Simulation summary

According to r²SCAN on r²SCAN+rVV10 geometries, Mg in place of Al paired with a vacancy of N at the 180° domain wall on (10-10) in wurtzite AlN (the zigzag inversion boundary IDB*, charge +2, defect at (0.333, 0.667, 0) and (-0.333, 0.333, 0) of the non-polar parent's cell, one defect per 93 Å² of wall, wall moving held flat) (remark: not checked against measurements) has a barrier for the same area of wall without the defect of 3.110 eV. At the r²SCAN+rVV10 level, Gd substituting for Hf at the 180° domain wall on (100) in ferroelectric orthorhombic (Pca2_1) HfO₂ (with the tetragonal pattern reversed and the polar layers in register, charge -1, defect at (0, 0, 0) of the non-polar parent's cell, one defect per 51 Å² of wall, wall moving with oxygen crossing the cation plane) (remark: not checked against measurements) shows a barrier for the same area of wall without the defect of 0.097 eV.